Calculated properties

When a Ga atom (in C2H6Ga; bonded to 2 C, and to Si of the surface) of reacted GaMe3 (split into C2H6Ga (on Si) and CH3 (on Si)) on fluorine-passivated Si(100)-2×1 surface with a single F on every dimer atom (θ = 0.85 nm⁻²) is calculated with PBEsol ΔSCF on r2SCAN+rVV10 geometries (remark: not checked against measurements; other products may be lower), the ΔE_B(Ga 2p3/2) with Ga bonded to 3 C in gas-phase GaMe3 as zero is -0.39 eV.
When CF3C2H4SH adsorbed on bare TiN(100) (1.16 nm² cell) is calculated with transition-state theory on rev-vdW-DF2//r2SCAN+rVV10 (remark: not checked against measurements), the Arrhenius desorption activation energy of the intact molecule at 250 °C is 0.72 eV, the log10 of the rate coefficient for molecular desorption in s⁻¹ at 150 °C is 9.1, the log10 of the rate coefficient for molecular desorption in s⁻¹ at 250 °C is 10.8, the log10 of the rate coefficient for molecular desorption in s⁻¹ at 350 °C is 11.9 and the log10 of the rate coefficient for molecular desorption in s⁻¹ at 450 °C is 12.7.
We ran HSE06 on the Cl–vacancy pair moving on the O sublattice in theta-Al₂O₃ (path: the lowest for long-range travel along one line, charge +3) (remark: not checked against measurements) and found that its diffusion barrier is 2.41 eV, its migration volume ΔV_m = ∂E_m/∂P is 1.0 Å^3, its rate of change of the diffusion barrier with equibiaxial tensile strain in the (001) plane is 7 meV/% and its dE_m/dε (uniaxial stress ∥ [100], tensile ε > 0) is 163 meV/%.
We ran DLPNO-CCSD(T)/CBS//B3LYP-D4 plus ωB97M-V/SMD solvation on the reaction in water with HCl and Si(NH₂)₃(N(SiH₃)₂) as reactants and SiCl(NH₂)₃ and SiH₃(NHSiH₃) as products (un-ionized molecules at 1 M in pure water, without explicit solvation) (remark: checked against only a few measurements) and found that its Gibbs free energy change for the reaction at 25 °C is -43.8 kJ mol⁻¹.
We ran RPBE//rev-vdW-DF2 on Hf(NH)I₄* on Hf/N-terminated HfN(100) (remark: the same calculation in rev-vdW-DF2 missed its lab check; the program warned about an electronic state) and found that its formation energy (reference phases: Hf(s), HI(g), NH₃(g), H₂(g)) is -8.57 eV.
We ran transition-state theory on HSE06-D3(BJ)//r2SCAN+rVV10 on the reaction [C8H10O2Si]H* + RuO4 → [C8H10O2Si]ORuO2(OH)* at a full inhibitor layer of trimethoxy(phenyl)silane (bound by SiPh(OMe)3 + H* → SiC8H11O2* + CH4O; 2.1 per nm²), less one molecule per cell, on a-SiO₂ (4.1 OH/nm²) (1.45 nm² supercell, gas pressure 10 Pa) (remark: not checked against measurements; a lower path may exist; its electronic state is in doubt; one patch of a glass that a learned potential made; the reference layer relaxed to a lower form; the slab has a lower form; with estimated vibrations) and found that its Arrhenius activation energy at 250 °C, relative to the adsorbed state is 1.04 eV, its log k (base 10, k in s⁻¹) for the surface reaction from the adsorbed state at 250 °C is 1.7, its base-10 logarithm of the reverse rate coefficient in s⁻¹ at 250 °C is -14.0 and its log10 of the reaction probability at 250 °C is -8.3.
We ran r²SCAN on ZrO₂:(La,F) in the polar Pca2₁ phase, 12.5% cation-site La and 6.25% anion-site F (0 GPa, one Zr₂₈La₄O₆₀F₄ quasirandom supercell, spatially uniform +P to −P switching, cross-plane oxygen motion through Pbcm) (remark: not checked against measurements) and found that its activation barrier for ferroelectric switching is 140.1 meV per formula unit, its relative energy of the reversed state (initial state = 0, dopants not redistributed) is 15.1 meV per formula unit and its P_s = ΔP/2 along the c axis is 67.4 μC cm⁻².
We ran ωB97X-D3(BJ) on the transition state of the gas-phase reaction HfCp2Cl2 + HOSiH2OSiH2OH → Hf(OSiH2OSiH2OH)CpCl2 + CpH (singlet path, step 1 of 2; path: direct proton transfer from the second OH; second reactant: a molecular model of a pair of neighbouring silanols; surface modeled: silica) and found that its Hf-O bond distance (bond that forms during the reaction) is 2.30 angstrom, its Hf-O Mayer bond order (bond formed by the reaction) is 0.41, its H-C bond distance (bond that forms during the reaction) is 1.48 angstrom, its H-C Mayer bond order (bond formed by the reaction) is 0.46, its H-O bond distance (bond that forms during the reaction) is 2.88 angstrom and its H-O Mayer bond order (bond formed by the reaction) is 0.00.
When hexagonal Y₅Ir₃ [P6₃/mcm] (r2SCAN-relaxed structure) is calculated with HSE06 (remark: the structure isn't fully relaxed), the ballistic conductance per unit area across the (0001) plane is 0.258 ×10¹⁵ S/m², the ballistic conductance per unit area across the (101̄0) plane is 0.221 ×10¹⁵ S/m², the ballistic conductance per unit area across the (112̄0) plane is 0.221 ×10¹⁵ S/m² and the ballistic conductance per unit area across the (101̄1) plane is 0.247 ×10¹⁵ S/m².
When the reaction N-H* + Ru(tmm)(CO)3 → N-Ru(CO)3(tmm·H)* (Ru(tmm)(CO)3 = tricarbonyl(trimethylenemethane)ruthenium) at a full inhibitor layer of butylamine (bound by BuNH2 → C4H11N*; 1.7 per nm²), less one molecule per cell, on non-crystalline Si₃N₄ with 4.3 surface NH₂ and 4.3 surface NH per square nanometer (in-plane cell area 1.16 nm²) is calculated with r2SCAN+rVV10 (remark: not checked against measurements; its edge-sharing tetrahedra may be unusually reactive; one patch of a glass that a learned potential made; the slab has a lower form), the energy change of reaction from isolated reactants to adsorbed products is -0.10 eV.
We ran DD-PBE0 on the O-site F dopant in a-InGaZnO₄ (270 K/ps quench) (O site originally coordinated by Ga (1.84 Å), two Zn (2.05 and 2.18 Å) and In (2.14 Å)) (remark: a learned potential made the glass; not checked against measurements; one site in one model) and found that its trap depth E_c − E_t (+/-) is -0.40 eV.
We ran HSE06 on the Si–vacancy complex (Si_Ga–V_N) in wurtzite GaN (total magnetization (μB): 1 for q = +1, 0 for q = 0) (remark: the pair isn't bound at some charges) and found that its offset ΔQ of the potential energy curve minima for charge states +1 and 0 is 4.57 amu^½ Å and its peak atomic displacement for the +1/0 charge-state pair is 0.30 angstrom.
When a Zn atom (bonded to 5 O; to 4 O without the defect; 2.82 Å from the defect) at interstitial H (charge +1; as a hydroxyl; nearest metals Zn at 2.2 Å, Zn at 2.3 Å, In at 2.7 Å, In at 2.7 Å and In at 2.8 Å) in a-InGaZnO (In:Ga:Zn = 4:1:1) is calculated with r²SCAN (remark: such values missed their lab check; a learned potential made the glass; includes a lasting rearrangement of the glass), the C_Q(⁶⁷Zn) is 15.2 MHz and the asymmetry parameter η of the electric field gradient tensor is 0.40.
When one Pt atom on unsupported 1H-MoS₂ monolayer at 6% biaxial tensile strain with a closest pair of S vacancies split between the two faces (at its energetically most favourable site) is calculated with r2SCAN+rVV10, the atom–sheet distance, measured from the sheet's mid-plane is 0.00 angstrom, the Bader charge of Pt is -0.84 e and the shortest Pt–Mo distance d_min is 2.38 angstrom.
We ran rev-vdW-DF2 on an ordered monolayer of the phosphonic acid C4H11O3P (R-PO(OH)2 → RPO3H* + ½ H2, R = butyl) on clean Mo(110) (3.58 × 10¹⁴ molecules/cm², 1 per cell) (remark: this kind of calculation missed its lab check) and found that its z_max(molecules) − z_max(uncoated surface), excluding H atoms is 6.8 angstrom.
When orthorhombic V₃CAs [Cmcm] (r2SCAN cell and atomic positions, with b > c > a) is calculated with LAK + Boltzmann transport with a constant relaxation time (remark: the same calculation in r2SCAN missed its lab check on Hall coefficients for a constant mean free path), the ordinary low-field Hall coefficient R_H for B ∥ a at 295 K (negative for electrons) is -2.68 ×10⁻¹⁰ m³/C, the ordinary low-field Hall coefficient R_H for B ∥ b at 295 K (negative for electrons) is -0.474 ×10⁻¹⁰ m³/C, the low-field ordinary Hall coefficient R_H at 295 K for B ∥ c is -2.94 ×10⁻¹⁰ m³/C and the ordinary R_H at 295 K (low-field limit, directional average, negative if electron-like) is -2.03 ×10⁻¹⁰ m³/C.